Q: What does HISS give for the (001) Gd2SCl4 surface in C2/c (3.4-Å-thick slab)?
A: The electron affinity χ is 2.9 eV.

Task: estimate the MACE-MPA-0 (machine-learned potential) result for Mn3Cr5Co in Imm2.
Answer: enthalpy of formation 0.0 eV per atom

Task: estimate the DD-RSH-CAM result for Ga2In2SSe3 in Pm.
Answer: calculated maximum bandgap in the neighbourhood of the Fermi energy 1.784 eV and calculated HOMO-LUMO gap 1.784 eV

Q: What does r²SCAN+SOC give for the (100) Ru5VTa2 surface in Pbam (13.3-Å-thick slab)?
A: The workfunction is 4.1 eV.

Task: estimate the r2SCAN result for neutral v_B in Al3B2As5 in I-4m2 (periodic cell with 50 atoms).
Answer: calculated maximum bandgap in the neighbourhood of the Fermi energy 0.734 eV and calculated HOMO-LUMO gap 0.000 eV

Task: estimate the EV93 result for vanadium replacing Y in YB4 in P4/mbm (substituted fraction x = 1/8).
Answer: electronic DOS in a window of about ±0.4 eV centered on the Fermi energy 0.180 states/eV per atom, net magnetic moment of the simulation cell (spin only) 0.004 μ_B and highest spin moment of any atom 0.002 μ_B

Task: estimate the PBEsol result for a (110) film of Ru2CoCuAl4 (about 8 Å thick, with Ni for the outermost Al).
Answer: workfunction 5.0 eV

Task: estimate the PET-OMat-S+D3(BJ) (machine-learned potential) result for neutral v_As (4-fold site) in CdCuLaAs2 in P3m1 (45-atom host supercell, chemical potentials taken from the elemental phases).
Answer: energy of formation 2.1 eV

Q: What does r2SCAN give for neutral v_Ba (site 3 of 4) in AlAu3Ba4 in Pmm2 (32-atom host supercell, chemical potentials taken from the elemental phases)?
A: The energy of formation is 1.6 eV.

Q: What does PBEsol+DMFT give for La_Ca in infinite-layer CuCaO2 (substituted fraction x = 1/8)?
A: The highest long-lived on-site d-electron moment in the paramagnetic (PM) phase is 0.124 μ_B and the maximum instantaneous local moment of a d shell is 0.715 μ_B.

Q: What does PBEsol give for the (100) surface of VMoN in P4/nmm (7.2 Å film)?
A: The surface energy σ is 2.9 J/m2.

Q: What does PET-OMat-S (machine-learned potential) give for Al3CuPd2 in P-3m1?
A: The enthalpy of formation is -0.7 eV per atom.

Task: estimate the r2SCAN result for neutral Se_Pb (next to 4 S and 2 Se) in Pb4S3Se in Fmm2 (periodic cell with 32 atoms).
Answer: mean outward relaxation of the nearest neighbours around the defect -0.109 Å and largest host-atom relaxation distance 0.376 Å

Task: estimate the HSE12 result for the (11-20) BiKTe2 surface in R-3m (4.5-Å-thick slab) (remark: doubtful: it includes the strain energy of another functional's geometry).
Answer: surface energy σ 0.2 J/m2

Task: estimate the vdW-DF-cx result for Pt substituting for Ir in A15 V3Ir in Pm-3n (25% Pt).
Answer: electronic DOS in a window of about ±0.4 eV centered on the Fermi energy 0.937 states/eV per atom

Q: What does HSE06 give for Cu4Ca2SiAs3 in P-4m2?
A: The calculated band gap E_g is 0.0 eV.

Q: What does PBEsol give for Zn_Co (next to 11 Co and 1 Cr) in Co8Cr in I4/mmm (substituted fraction x = 1/24) (remark: doubtful)?
A: The electronic DOS in a window of about ±0.4 eV centered on the Fermi energy is 1.213 states/eV per atom, the degree of spin polarisation around E_F is -44.62 %, the net magnetic moment of the simulation cell (spin only) is 24.11 μ_B and the highest spin moment of any atom is 1.582 μ_B.

Task: estimate the r2SCAN result for neutral v_Ba (9-fold site) in Bi5Ba8Se in I-4 (periodic cell with 28 atoms).
Answer: mean outward relaxation of the nearest neighbours around the defect -0.039 Å and largest host-atom relaxation distance 0.634 Å

Task: estimate the PBEsol result for the (010) SnGaBa2As surface in P21/m (6.9-Å-thick slab).
Answer: workfunction 3.5 eV

Q: What does HSE06 give for CdRb2F2Cl2 in I4/mmm?
A: The m_e* is 0.47 m0.

Task: estimate the revTPSS result for neutral Pt_S in a sheet of PtS2 (periodic cell with 36 atoms) (remark: doubtful).
Answer: electron affinity χ 4.4 eV

Q: What does HSE06 give for the (110) surface of ScPtAgIn in F-43m (4.7 Å film)?
A: The electronic DOS in a window of about ±0.2 eV centered on the Fermi energy is 0.521 states/eV per atom.

Task: estimate the r²SCAN+SOC result for neutral Ge_Pd (site 2 of 4) in Pd9Zr2Ge in P4/mmm (24-atom host supercell, chemical potentials taken from the elemental phases) (remark: doubtful: it includes the strain energy of another functional's geometry).
Answer: energy of formation 1.8 eV

Q: What does HSE06 give for Ag substituting for Bi in La2BiO2 in I4/mmm (1 in 5)?
A: The electronic DOS in a window of about ±0.4 eV centered on the Fermi energy is 0.177 states/eV per atom.